Task: estimate the DD-PBE0 on HSE06 geometries result for Sb on N's site in wurtzite AlN [P63mc] (charge +2, spin 1, about Cs symmetry, nucleus: Al with 4 N at 1.84 to 1.95 Å and 1 Al at 2.58 Å, 4.68 Å from the atom with the most spin, mean of 2 alike) (remark: the isotropic part lacks core polarization).
Answer: isotropic ²⁷Al hyperfine coupling a 5.76 MHz and axial ²⁷Al hyperfine coupling b (A∥ = a + 2b) 1.28 MHz

Q: What does r2SCAN on HSE06 geometries give for the Ca_{Al}–Hf_{Al} center in α-Al2O3 (charge +2, spin 1, about C1 symmetry, nucleus: Al with 6 O at 1.79 to 2.16 Å, 5.86 Å from the atom with the most spin) (remark: the isotropic part lacks core polarization)?
A: The isotropic ²⁷Al hyperfine coupling a is -9.20 MHz and the axial ²⁷Al hyperfine coupling b (A∥ = a + 2b) is 0.16 MHz.